First-principles data

Q: What does PBEsol give for CuGe₂P₃ (space group Cc, #9) (at a pressure of 1 GPa)?
A: The calculated E_gap is 0.00 eV.
Experimentally, CuGe2P3 (phase not stated) at ambient pressure has a band gap of 0.9 eV (298 K).

Q: What does EAM (force field) give for CoCu₆ (space group C2/m, #12) (remark: without LO-TO splitting)?
A: The maximum zone-center phonon frequency (no LO-TO splitting) is 282 cm⁻¹.

Q: What does PBEsol+DMFT give for Pd2Sn3 (space group P63/mmc)?
A: The calculated E_gap is 0.00 eV.

Task: estimate the PBEsol result for Ga₄Al₃P₂As₅ (space group Imm2, #44) (at a pressure of 3 GPa).
Answer: volume 21.2 Å3/atom

Task: estimate the r2SCAN0 result for Ba₄Sr₃MgSi₄ (space group Pm, #6).
Answer: calculated E_gap 1.26 eV

Q: What does PBEsol give for PtTi (space group P4/mmm, #123)?
A: The formation enthalpy is -0.93 eV/atom.

Task: estimate the r2SCAN result for Zr8NiPtGa2 (space group P422).
Answer: volume 19.9 Å3/atom

Q: What does HSE06 give for Sr₂HfPtO₆ (space group Fm3̄m, #225) (at a pressure of 10 GPa)?
A: The calculated lowest direct band-gap energy E_dir is 3.997 eV and the 50th-percentile optical transition energy is 9.589 eV.

Q: What does HSE06+D3 give for C10H12N2O8S2 (space group P-1) (+2% biaxial strain in the (001) plane)?
A: The lattice parameter a is 6.870 Å, the b lattice parameter is 7.182 Å, the c-axis length is 7.892 Å, the ρ is 1.639 g/cm^3, the mean nearest-neighbour distance is 1.180 Å and the smallest first-neighbour distance of hydrogen is 1.039 Å.

Q: What does r2SCAN give for Rb₄BeAsP (space group R3m, #160) (lattice fixed to that of Cs₄BeAsP)?
A: The calculated lowest direct band-gap energy E_dir is 0.986 eV.

Q: What does r2SCAN give for AuSbAs (space group P2₁3, #198) (at a pressure of 2 GPa)?
A: The lattice parameter a is 6.447 Å, the ρ is 9.759 g/cm^3, the mean nearest-neighbour distance is 2.636 Å, the smallest first-neighbour distance of gold is 2.625 Å, the longest Au–X distance (X = first-shell neighbor) is 2.749 Å and the volumetric strain is -2.064 %.

Q: What does optB88-vdW give for Ta₇W (space group C2/m, #12) ([010]–[001] shear strain: +6.75%)?
A: The calculated E_gap is 0.00 eV.